DFT results

With r2SCAN+rVV10, we obtain for the exposed (100) plane of monoclinic HfO2 (P21/c) (with water at a chemical potential of -1.5 eV from a free molecule's energy at 0 K, lowest termination found) (remark: not checked against measurements) a water coverage of 7.4 H2O per nm².
Calculations on the (101) surface of non-polar orthorhombic (Pbcn) ZrO2 (with water at a chemical potential of -1.5 eV from a free molecule's energy at 0 K, lowest termination found) with r2SCAN+rVV10 (remark: not checked against measurements; the Pbcn crystal isn't quite a minimum) yield a water coverage of 4.9 H2O per nm².
With r2SCAN+rVV10, we obtain for the (110) surface of cubic (fluorite, Fm-3m) CeO2 (with water at a chemical potential of -1.0 eV from a free molecule's energy at 0 K, lowest termination found) (remark: not checked against measurements) a water coverage of 9.6 H2O per nm².
Calculations on the (111) surface of non-polar orthorhombic (Pbcn) Hf0.5Zr0.5O2 (with water at a chemical potential of -1.0 eV from a free molecule's energy at 0 K, lowest termination found) with r2SCAN+rVV10 (remark: not checked against measurements) yield a water coverage of 4.1 H2O per nm².